Simulation summary

formula; symmetry; system; method; result
FeAl₆; Cmcm, orthorhombic; -; r²SCAN, from the Fermi surface; average Drude plasma frequency 3.23 eV
Cu₂CdSiTeS₃; Cm, monoclinic; (111) face; DFT (r2SCAN); surface energy γ 0.41 J m⁻²
SrRh₂Al₃; Cmcm, orthorhombic; -; DFT (r2SCAN); magnetic moment 0.00 μB/atom
Ni3Ir2; C2/m; -; DFT (r2SCAN); bulk elastic modulus 275 GPa